{"compound": "Zr2ZnAl3", "space_group": "P63/mmc", "method": "r²SCAN+rVV10", "formation energy from the elements [eV atom⁻¹]": -0.57}